First-principles data

We ran HSE06 on r²SCAN geometries on substitutional Si on the In site at the P-core 30° Shockley partial in cubic indium(III) phosphide in F-43m (Burgers vector 1/6⟨112⟩, line along ⟨110⟩, glide plane (111), core structure: glide set, with its core atoms paired along the line, one defect per 16.7 Å of line) (remark: the same calculation in r2SCAN missed its lab check in Si; includes the potential of a charged line, which depends on the cell) and found that its binding energy to the dislocation (positive if they attract, charge +1) is 0.24 eV. We ran r2SCAN on substitutional Ti on the Si site at the interstitial-type Frank partial dislocation in cubic silicon in Fd-3m (Burgers vector 1/3⟨111⟩, line along ⟨110⟩, fault plane (111), core structure: 5/7 ring, with every atom fourfold, one defect per 15.4 Å of line) (remark: this method missed its lab check) and found that its binding energy to the dislocation (positive if they attract, charge 0) is 1.85 eV. When N_i at the pure edge dislocation, b = (1/2)⟨110⟩, in cubic iridium in Fm-3m (b = 1/2⟨110⟩, line direction ⟨112⟩, slip plane (111), defect spacing of 9.4 Å along the line) is calculated with r²SCAN on PBEsol geometries (remark: this method missed its lab check in other metals; the core shifts or is rebuilt, so it depends on the defects' spacing), the binding energy to the dislocation (positive if they attract) is 2.43 eV. When P on Si's site at the Si core of the basal 30° Shockley partial in SiC in P63mc (4H polytype, Burgers vector 1/3⟨1-100⟩, line along ⟨11-20⟩, glide plane (0001), core structure: glide set, with its core atoms paired along the line, one defect per 12.3 Å of line) is calculated with HSE06 on r²SCAN geometries (remark: the same calculation in r2SCAN missed its lab check in Si), the binding energy to the dislocation (positive if they attract, Fermi level 0.72 eV above the valence band) is 0.73 eV and the binding energy to the dislocation (positive if they attract, Fermi level 2.96 eV above the valence band) is 0.73 eV. We ran r²SCAN on PBEsol geometries on Mo-site Pt impurity at the mixed dislocation (b = 1/2⟨111⟩, character angle 71°) in cubic molybdenum in Im-3m (b = 1/2⟨111⟩, line direction ⟨111⟩, slip plane (110), defect spacing of 8.1 Å along the line) (remark: this method missed its lab check in other metals) and found that its binding energy to the dislocation (positive if they attract) is 0.86 eV. We ran HSE06 on r²SCAN geometries on Sn on Ga's site at the threading edge (a-type) dislocation in GaN in P63mc (Burgers vector 1/3⟨11-20⟩, line along [0001], glide plane (1-100), core structure: 5/7 ring, one defect per 10.4 Å of line) (remark: the same calculation in r2SCAN missed its lab check in Si) and found that its binding energy to the dislocation (positive if they attract, Fermi level 1.6 eV above the valence band) is 0.56 eV and its binding energy to the dislocation (positive if they attract, Fermi level 2.8 eV above the valence band) is 1.73 eV. When As_Ga substitutional defect at a 90° Shockley partial with Ga core in cubic gallium(III) arsenide in F-43m (Burgers vector 1/6⟨112⟩, line along ⟨110⟩, glide plane (111), core structure: glide set, with the double-period reconstruction, one defect per 16.0 Å of line) is calculated with dielectric-dependent r²SCAN hybrid on r²SCAN geometries (remark: the same calculation in r2SCAN missed its lab check in Si; includes the potential of a charged line, which depends on the cell), the binding energy to the dislocation (positive if they attract, Fermi level at mid-gap, charge +2 at the core and +1 in the bulk) is 1.64 eV. When substitutional Cu (Ni site) at the 1/2⟨110⟩ dislocation of edge character in cubic nickel in Fm-3m (b = 1/2⟨110⟩, line direction ⟨112⟩, slip plane (111), defect spacing of 8.7 Å along the line) is calculated with r²SCAN on RPBE geometries (remark: this method missed its lab check), the binding energy to the dislocation (positive if they attract) is 0.15 eV.